formula, symmetry, system, functional, average Poisson strain [%]
Hf2V3Co, R-3m, +2% uniaxial strain along [11-20], r2SCAN, -0.630
Al4PAs2Sb, R3m, +1% uniaxial strain along [0001], r2SCAN, -0.196